Calculated properties

Crystal & Case & Theory & Remark & C_Q(¹⁷O) [MHz] \\
\hline
amorphous phase of InGaZnO$_{4}$ (270 K/ps quench) & O atom (bonded to 1 In, 1 Ga and 1 Zn at 1.84 to 2.05 Å), defect-free, melt-quenched sample 8 & r²SCAN with semicore states & such values missed their lab check; a learned potential made the glass & 3.26 \\